First-principles data

* SnNi₂Lu₆ in Immm: r2SCAN meta-GGA energy of formation -0.43 eV per atom
* Am₂ZnRaO₅ in I4/mcm: r2SCAN meta-GGA hole mass (in the ab plane) 1.6 m_e, hole mass (along c) 18 m_e
* Ta3Fe5B2 in P4/mbm: r2SCAN meta-GGA plasma frequency 2.54 eV, rms Fermi velocity 3.04 ×10⁵ m/s, resistivity times mean free path 26.1 ×10⁻¹⁶ Ω m², lowest plasma frequency 1.28 eV, highest plasma frequency 4.02 eV, resistivity times mean free path along best axis 11.7 ×10⁻¹⁶ Ω m²
* La₅S₄Br in R3̄m: r2SCAN+rVV10 energy of formation -2.28 eV per atom
* HgKCs₂Br₅ in Cmc2₁: r2SCAN+rVV10 mean Bader charge (Cs) 0.84 e, mean Bader charge (K) 0.84 e, mean Bader charge (Hg) 0.73 e, mean Bader charge (Br) -0.65 e
* HfBiBa₂O₆ in I4/m: r2SCAN meta-GGA states at the Fermi level per eV per atom of its element (Ba 5d) 0.004, states at the Fermi level per eV per atom of its element (Bi 6s) 0.63, states at the Fermi level per eV per atom of its element (Bi 6p) 0.012, states at the Fermi level per eV per atom of its element (Hf 5d) 0.12, states at the Fermi level per eV per atom of its element (O 2p) 0.26
* Pt₂BaS₄ in P2₁/m: r2SCAN shifted to the HSE06 gap calculated onset above band gap 0.18 eV, onset of direct absorption at 10 per μm 2.85 eV, direct absorption at 589 nm 0.00 per μm, efficiency of an ideal solar cell 0.5 μm thick by direct absorption 14.5 %
* PtFeCl₆ in C2/c: r2SCAN+U+rVV10 energy of formation -0.86 eV per atom
* SbSAt in Pnma: r2SCAN+rVV10 volume 31.3 Å³ per atom
* La4CuGa in P21/m: r2SCAN meta-GGA states at the Fermi level 0.89 per eV per atom
* LaFeCo3B in P6/mmm: r2SCAN meta-GGA absorption of a small sphere in water (400 to 700 nm) 12 μm²/μm³, absorption of a small sphere in water (700 to 1350 nm) 4.8 μm²/μm³
* PdTa3S6 in P63/mcm: r2SCAN meta-GGA mean Bader charge (Pd) 0.43 e, mean Bader charge (Ta) 1.76 e, mean Bader charge (S) -0.95 e
* TiSr₂K₄As₄ in Cc: r2SCAN+rVV10 electrons per atom (filled shells, As 4p) 4.6, band centre from the valence band top (filled shells, As 4p) -0.98 eV
* EuY(BO3)2 in R-3: r2SCAN meta-GGA net moment 0.60 μB per atom
* Ga₄Ir₃NiSr₂ in P4̄m2: r2SCAN meta-GGA resistivity times mean free path along worst axis 27.3 ×10⁻¹⁶ Ω m²
* spinel magnesium indium selenide: HSE06 hybrid DFT calculated least direct gap 1.84 eV, calculated band gap with spin-orbit coupling 1.73 eV, calculated least direct gap with spin-orbit coupling 1.73 eV
* PaBeSrN₃ in P2₁/m: r2SCAN meta-GGA r2SCAN gap without the coupling 2.13 eV
* Ni₂CoB in Cmcm: r2SCAN meta-GGA interband ε2 (3 eV) 12, interband ε2 (5 eV) 6.8
* PdV2Se6 in C2/m: HSE06 hybrid DFT calculated band gap 0.00 eV
* InPt₃Mg₂ in Cmmm: r2SCAN meta-GGA interband ε2 (0.5 eV) 47, interband ε2 (0.75 eV) 28, interband ε2 (1 eV) 21, interband ε2 (1.25 eV) 17, interband ε2 (1.5 eV) 15, interband ε2 (2 eV) 13
* Na4In3GaS8 in R-3m: HSE06 hybrid DFT calculated band gap 2.37 eV
* In₃MgY₄ in I4/mmm: r2SCAN meta-GGA states at the Fermi level per eV per atom of its element (Y 4d) 0.81, states at the Fermi level per eV per atom of its element (In 5s) 0.024, states at the Fermi level per eV per atom of its element (In 5p) 0.19
* Zr2B in R-3m: r2SCAN meta-GGA shear modulus 64.7 GPa, Young's modulus 165 GPa, Poisson ratio 0.28, density 6.28 g/cm³, hydrostatic bulk modulus 124 GPa, universal anisotropy index 1.6
* GaLiGeO₄ in R3̄: r2SCAN meta-GGA hole mass (in the ab plane) 7.8 m_e, hole mass (along c) 20 m_e